DFT results

Calculations on Nb$_2$ZnC (P6$_3$/mmc) (under biaxial strain of +2% in the (10$\bar{1}$0) plane) with r²SCAN yield a lowest optical-branch frequency at the BZ center (negative for an imaginary mode) of 63.73 1/cm. Calculations on Ti$_3$Rh$_2$Ag (P4/mmm) with vdW-DF2 (remark: doubtful) yield an average DOS within approximately ±0.2 eV of the Fermi level of 1.217 states/eV per atom. With r²SCAN+rVV10, we obtain for RbNiPF6 (P3) a net spin moment of 0.22 μ_B/atom. With HSE06, we obtain for Ti2GaN (R-3m) an average DOS within approximately ±0.2 eV of the Fermi level of 0.291 states/eV per atom and a mean magnitude of the group velocity on the Fermi surface of 4.328 10⁵ m/s.